Computed values

1. polar orthorhombic HfO2 (space group 29) with cation-site Gd at 12.5% and compensating O vacancies on 3.12% of the O sublattice, clamped to the polar phase's (111) plane at +2% biaxial strain, in its own lowest orientation, one quasi-random Hf28Gd4O62 cell: HSE06 on r2SCAN+rVV10 geometries (remark: not checked against measurements; 4f levels left out) theoretical bandgap (counting any defect levels) 5.37 eV
2. Cl dopant at the O site of amorphous In-Ga-O with cation ratio In:Ga = 3:1: HSE06 (remark: a learned potential made the glass; not checked against measurements; some sites trap no further electrons; some of its traps are shallow in r2SCAN, and may ionise in a larger cell) standard deviation of the (+1/-1) charge transition level over sites 0.47 eV
3. alpha-quartz SiO2 [P3221], Al-for-Si substitution next to an As-for-Si substitution, net spin 0 μB at charge 0 and 1 μB at charge -1: HISS (remark: one charge is never the lowest (negative U); this method missed its lab check) charge-state transition level (0/−) referenced to the VBM 6.53 eV, charge-state transition level (0/−) under the CBM 2.44 eV
4. clean InAs(111)B-2×2, reaction AsH2C(CH3)3(g) → AsHC(CH3)3* + H* (dissociative adsorption) at two atoms of one trimer (bare As and bare As), 1.92 nm² cell: transition-state theory on HSE06-D3(BJ)//r2SCAN+rVV10 (remark: r2SCAN+rVV10 missed its lab check on barriers) log10 of the rate coefficient in s⁻¹ for crossing the barrier out of the adsorbed state at 400 °C -1.7, log10 of the rate coefficient in s⁻¹ for crossing the barrier out of the adsorbed state at 550 °C 1.0, log10 of the rate coefficient in s⁻¹ for crossing the barrier out of the adsorbed state at 700 °C 2.8
5. bare cubic TaN(100), distorted, surface Ta atom (bonded to 5 N, and to 2 C of the adsorbate; 0.6 Å below the adsorbate-free surface's top heavy atom; one of 2 alike) beside intact adsorbed benzene, coverage 0.65 per nm²: r2SCAN+rVV10 (remark: the thin slab distorts; the surface is metastable, as it has a lower form) shortest Ta–N bond length 2.20 angstrom, Ta-N bond length (max) 2.34 angstrom, Ta–C bond length to the adsorbate 2.68 angstrom
6. aqueous [Zr(C7H5O2)(OH)3(H2O)2], distorted octahedral, singlet, ligand bound by 1 carboxyl O; ligand, in any protonation state: benzoate: B3LYP-D4/C-PCM with no outer waters Zr–O(carboxyl) bond length 2.162 angstrom, shortest Zr–O(hydroxide) distance 1.989 angstrom, longest Zr–OH bond length 2.005 angstrom, r_min(Zr–O_water) 2.300 angstrom, longest Zr–O(aqua) distance 2.371 angstrom
7. TiSi2(001) (Strukturbericht C54, clean surface), surface Ti atom (bonded to 7 Si, and to N of the adsorbate; 0.2 Å above the adsorbate-free surface's top heavy atom) beside intact adsorbed ZrCp(NMe2)3, coverage 0.64 per nm²: PBEsol ΔSCF on r2SCAN+rVV10 geometries (remark: its lab check passed, but had no case like this; the thin slab distorts; the surface is metastable, as it has a lower form; at best metastable, as a reacted form is lower) Ti 2p3/2 binding energy shift relative to the substrate peak 0.72 eV
8. melt-quenched amorphous InGaZnO4 (quench rate 3 K/ps), O atom (neighbours Ga at 1.85 Å (which has 4 O), Ga at 1.88 Å (3 O), In at 2.37 Å (6 O), In at 2.62 Å (6 O); 3.55 Å from the defect) at an O vacancy holding one H (charge 0; as H on metal; the missing O was bonded to 3 Ga; nearest metals Ga at 1.7 Å, Ga at 1.9 Å, Ga at 2.2 Å, Ga at 3.0 Å and Zn at 3.4 Å): LAK on r2SCAN geometries (remark: not checked against measurements; a learned potential made the glass; this form is never the stable one in HSE06) Fermi contact coupling A_iso of ¹⁷O -50.6 MHz, smallest-magnitude principal component of the oxygen-17 hyperfine interaction -39.0 MHz, ¹⁷O hyperfine tensor eigenvalue of second-largest magnitude -39.1 MHz, principal value of A(¹⁷O) with the largest magnitude -73.6 MHz
9. amorphous HfO2 on monolayer MoS2, S atom (bonded to 3 Hf at 2.48 to 3.02 Å; 0.6 Å from the defect's centre; 0.5 Å into the amorphous HfO2 from the interface) at an O vacancy (charge 0; 1.1 Å into the amorphous HfO2 from the interface) in a stack: HSE06 on HSE06+D3(BJ) geometries (remark: one small model of the interface; includes a wider rearrangement of the stack; atoms move off their sites) IAO-derived net atomic charge q(S) in the ground state -0.66 e
10. gas-phase pre-insertion complex of WOF4 and SiHCl leading to WO(SiHClF)F3, singlet: ωB97X-D3(BJ) S − ΣS(free reactants) at 298 K, 1 bar -159.8 J/(mol K), tungsten–chlorine interatomic distance for the additional bond joining the reactants 2.40 angstrom, MBO of the extra W–Cl bond between the two reactants 0.73, Hirshfeld fragment charge (first reactant) -0.04 e
11. Mg diffusion along the coincidence interface of Cu(111) with C-terminated 3C-SiC(-1-1-1), matched at 13:9 surface cells, rotated by 13.9°, SiC strained by -1.4% and -1.4%: PBEsol (remark: the same calculation in r2SCAN missed its lab check; an idealized interface) migration barrier of the Mg_Cu–V_Cu complex in the [-101] direction 1.02 eV, migration barrier of the Mg_Cu–V_Cu complex in the [1-21] direction 1.02 eV
12. reaction MoO2(acac)2* → MoO2(CH3C(O)CHC(CH2)O)(acac)* + H* on Mo(321) precovered with 5.4 Al per nm², 1.67 nm² cell, acac: acetylacetonate: optB88-vdW//rev-vdW-DF2 (remark: the same calculation in rev-vdW-DF2 missed its lab check on clean surfaces' barriers; the clean surface was searched harder than the layer) E_TS(covered) − E_TS(clean), both relative to the gas phase 0.40 eV
13. glassy Ga2O3, Ga atom (bonded to 5 O; to 4 O without the defect; 3.72 Å from the defect) at interstitial H (charge -1; as H on metal; nearest metals Ga at 1.5 Å, Ga at 2.6 Å, Ga at 3.4 Å, Ga at 3.4 Å and Ga at 3.5 Å): HSE06 on r2SCAN geometries (remark: such values missed their lab check; a learned potential made the glass; usually not the lowest form at this charge) ⁷¹Ga QCC (C_Q) 20.1 MHz
14. C on O's site near the interface of amorphous HfO2 on amorphous InGaZnO4, 6.7 Å into the amorphous InGaZnO4 from interface 1: HSE06 (remark: one site in one model; a metastable level; a nearby site is lower; a lower state of another sort isn't counted; includes a wider rearrangement of the stack; this method missed its lab check) +3/+2 trap level above the valence band edge of amorphous InGaZnO4 1.12 eV
15. WSi2 [I4/mmm], free-standing 2.95 nm thick (110) film, 13 atomic layers, 300 K, current along [1-10]: PBEsol + non-self-consistent spin-orbit coupling on rescaled r2SCAN geometries (remark: not checked against measurements) width-normalised Sharvin conductance G_Sh/W 9.33 G₀/nm, Sharvin conductance per unit cross section G_Sh/A 0.245 ×10¹⁵ S/m², ratio of ballistic conductance per cross-sectional area to that of the bulk 1.86, σ/σ_bulk in the constant relaxation time approximation with τ = τ_bulk 0.971
16. zincblende GaP, Nb-for-Ga substitution, charge +2, atom: P with 1 Nb at 2.39 Å and 3 Ga at 2.43 Å, 2.4 Å from the defect: r2SCAN P Bader charge q (ground state) -0.91 e, Δq_Bader(P) relative to the pristine bulk -0.11 e
17. (2×2) fcc-hollow O adlayer (0.25 ML) on Ir(111) with a further 11.8 F per nm² adsorbed, 1.02 nm² cell: r2SCAN+rVV10 (remark: a rebuilt layer, which a real surface needn't reach; r2SCAN+rVV10's magnetism here may be an artefact) mean net atomic charge (Bader) of added F with 1 Ir neighbors -0.49 e, r(F-Ir), average bond length for added F atoms bonded to 1 Ir 1.886 angstrom
18. ring-opening of surface-bound cyclo[CCCHCHCH] into CHCHCHCC* on the hafnium/nitrogen-terminated (100) facet of HfN: RPBE//rev-vdW-DF2 (remark: not checked against measurements) energy of reaction with all species adsorbed separately 0.43 eV
19. Al(Me-amd)(CH3)2(ads) → Al(CH3)2(ads) + Me-amd(ads) on Al-terminated Ni2Al3(10-11), Me-amd: N,N'-dimethylacetamidinate: r2SCAN+rVV10//rev-vdW-DF2 (remark: this method puts whole depositions too far uphill) energy of reaction with all species adsorbed separately -0.14 eV
20. α-Al2O3 [R-3c], C on O's site next to Ga on Al's site, charge +1, spin 1/2, about C1 symmetry, nucleus: Al with 5 O at 1.87 to 2.01 Å and 1 C at 1.94 Å, 1.94 Å from the atom with the most spin: r2SCAN on HSE06 geometries (remark: this charge is never the stable one; the isotropic part lacks core polarization) isotropic ²⁷Al HFCC -35.5 MHz, b(²⁷Al) = (A_∥ − A_iso)/2 0.74 MHz
21. GeO2 with an amorphous structure, reaction Ge-O + HCl → Ge-Cl + H-O of one molecule with one Ge-O bond, at one 1.75 Å bond picked for a low transition state, with the attacked Ge bonded to 4 O, and the leaving O to 2 Ge at an angle of 128° to the bond: PBE0-D3(BJ) on r2SCAN+rVV10 geometries (remark: a learned potential made the glass; the highest of 2 saddles; a higher saddle may lie on the way) theoretical transition-state band gap at Γ 5.31 eV
22. (Nd, Al) co-substituted perovskite CaTiO3 (2 Nd on Ca sites and 2 Al on Ti sites per 8 formula units), one quasi-random cell, stress-free, space group Pm: DD-PBE0 on r2SCAN+rVV10 geometries (remark: not checked against measurements; 4f levels left out) theoretical bandgap 3.82 eV
23. elementary step N(CH3)2* → CH3NCH2* + H* on the Al termination of Al3Ti(110) at 11.4 nm⁻² C precoverage, 1.4 nm² cell: harmonic transition-state theory on r2SCAN+rVV10//rev-vdW-DF2 (remark: the same calculation in rev-vdW-DF2 missed its lab check on clean surfaces' barriers; the surface itself rearranges; the barrier may be too high, as the path starts above the reactants' lowest state; may include a further rebuilding of the surface) log10 k_b (s⁻¹ per site, unit coverages) at 300 °C 5.0
24. gas-phase reaction CoCp2 + Si(OH)3(Si(OH)3) → Co(Si(OH)3)Cp + Si(OH)3(cyclo[CHCHCHCHCH]), second reactant: a molecular model of an oxygen vacancy, which is an Si-Si bond; surface modeled: silica: ωB97X-D3(BJ) (remark: another of the model's groups binds in the highest saddle, which may lie too low) transition-state entropy at 298 K and 1 bar (relative to the separated reactants, doublet path, step 1 of 2) -212.6 J/(mol K), zero-point contribution to the transition-state enthalpy (relative to the separated reactants, doublet path, step 1 of 2) 8.3 kJ/mol
25. antiparallel bilayer of H-WTe2 on PtS2 sliding from AbC AcA to AbC BaB stacking, sites lettered from the bottom, anions in capitals, strained to a common lattice: LDA (remark: not checked against measurements) peak interlayer shear stress (out of AbC AcA stacking) 1119 MPa
26. rhombohedral Bi2Te3 [R-3m], Fe-for-Bi substitution, with the pure elements as reservoirs: HSE06 (remark: not converged with the cell's size; a hybrid suits this metal reservoir poorly; not checked against measurements) defect formation energy at the valence band maximum (q = 0) 0.39 eV
27. 4H-SiC, Ti-for-Si substitution next to H at an interstitial site, 4H polytype, charge -1, on the Si site with 4 C at 1.88 to 1.89 Å, atom: Si with 4 C at 1.86 to 1.92 Å, 1.9 Å from the defect: r2SCAN Si Bader charge q (ground state) 2.75 e, Δq_Bader(Si) relative to the pristine bulk 0.01 e
28. In on Hf's site near the interface of amorphous HfO2 on amorphous In3GaZn2O8, 2.1 Å into the amorphous HfO2 from interface 2, at a site bonded to 7 O: r2SCAN (remark: one site in one model; shallow levels aren't counted) stable charge state at the VBM of amorphous In3GaZn2O8 1 e, stable defect charge for the Fermi level at the bottom of the conduction band of amorphous In3GaZn2O8 -1 e
29. amorphous Ga-Zn mixed oxide with a molar Ga-to-Zn ratio of 1:2, O atom (bonded to 1 Ga and 2 Zn; 3.70 Å from the defect) at an O vacancy holding one H (charge +1; as H on metal; the missing O was bonded to 2 Ga and 1 Zn; nearest metals Zn at 1.9 Å, Ga at 2.0 Å, Ga at 2.4 Å, Zn at 3.2 Å and Ga at 3.3 Å): r2SCAN (remark: such values missed their lab check; a learned potential made the glass) ¹⁷O quadrupole coupling C_Q (eQV_zz/h) 5.20 MHz, electric field gradient asymmetry parameter 0.33
30. interstitial C near the Si4O5N2/Si(001) interface, 0.7 Å into the Si from interface 2, bonded to 1 H + 3 Si at charge +2, bonded to 3 Si at charge -2: r2SCAN (remark: one site in one model; includes a wider rearrangement of the stack; its rebonding leaves an atom further out short of a bond; not converged with the cell's size; the same calculation in HSE06 missed its lab check) spacing of the (q/q−1) and (q+1/q) charge transition levels, U_eff = ε(q/q−1) − ε(q+1/q), at q = -1 0.17 eV
31. wurtzite AlN [P63mc], B-for-Al substitution next to a Ge-for-Al substitution, charge 0, spin 1/2, about C1 symmetry, nucleus: Al with 4 N at 1.88 to 1.89 Å, 3.18 Å from the atom with the most spin: r2SCAN on HSE06 geometries (remark: this charge is never the stable one; the isotropic part lacks core polarization) isotropic ²⁷Al HFCC 17.4 MHz, b(²⁷Al) = (A_∥ − A_iso)/2 1.39 MHz
32. zincblende ZnS, Ta at an interstitial site: HSE06 (remark: a lower state may be missing; a further charge may be stable; this method missed its lab check) lowest stable net charge -1 e